With DFT-PBEsol, we obtain for NaCl-type CaS (001) (d<sub>slab</sub> = 8.5 Å) an IP of 4.84 eV.